Calculated properties

Pt(111), with a quarter layer of O in fcc hollows (2×2), surface Pt atom (bonded to 9 Pt, and to C of the adsorbate; 1.0 Å below the adsorbate-free surface's top heavy atom; one of 2 alike) beside the adsorbed product of the step Ru(dmbd)(CO)3 → Ru(dmbd)(CO)2* + CO* (dmbd = 2,3-dimethylbutadiene), coverage 0.94 per nm² | PBEsol ΔSCF on r2SCAN+rVV10 geometries (remark: its lab check passed, but had no case like this; the program warned about the relaxation's electronic state; the product may have lower forms) | binding energy of the Pt 4f7/2 photoemission line (zero at the Fermi level, calibrated using one measured line): 71.33 eV | E_B(Pt 4f7/2) − E_B(substrate Pt 4f7/2): 0.26 eV